First-principles data

[GGA-PBEsol] TiGeSi2O8 in P3m1, at 15 GPa (remark: doubtful): electron band mass = 1.05 m0
[PBE+D3] 4H-tin disulfide, biaxially strained by +1.6% in the (0001) plane: E_strained − E_unstrained = 5.009 meV atom⁻¹, half-trace of the in-plane stress tensor (compression negative) = 2.100 GPa
[r²SCAN] NbCoSi in P-62m, +2.25% shear strain between [0001] and [1-100]: calculated E_gap = 0.00 eV
[r²SCAN] ScPO4 in I-4 (remark: doubtful): electron band mass = 0.68 m0
[Stillinger-Weber (force field)] cubic Hg3CdSe4 in P-43m, cubic, biaxially strained by -1.5% in the (001) plane: volume per atom = 27.6 Å^3/atom
[PBE0@PBE] monoclinic AlB3N4 in Pm, monoclinic: calculated direct gap E_g,dir = 5.710 eV
[GFN1-xTB (tight binding)] tetragonal TaSi5Ge6 in P-4m2, tetragonal: volume per atom = 22.8 Å^3/atom
[PET-MAD-S 1.6 (machine-learned potential)] AgSn3 in Pm-3m: bulk elastic modulus = 53 GPa
[PBE+D3] trigonal ZnMgPI in P3m1, trigonal: harmonic mean of the directional hole effective masses = 0.523 m0
[GGA-PBE] Be2Mn in P63/mmc: volume per atom = 8.3 Å^3/atom
[rigid-ion Morse (force field)] orthorhombic Ti3SrBa2O9 in Cmmm, orthorhombic (remark: without LO-TO splitting): ω_max(Γ) = 694 cm^-1
[GGA-PBEsol] trigonal AlGaInP3 in P3m1, trigonal, ε_biax = +2.25% in the (11-20) plane, all other strains zero: calculated direct gap E_g,dir = 0.897 eV